First-principles data

compound  case  functional  remark  ¹⁷O quadrupolar coupling constant C_Q [MHz]
non-crystalline InGaZnO4 formed by cooling at 270 kelvin per picosecond  O atom (bonded to 2 In and 2 Zn at 1.91 to 2.34 Å), defect-free, quenched sample 5  LAK on r2SCAN geometries  such values missed their lab check; a learned potential made the glass  3.41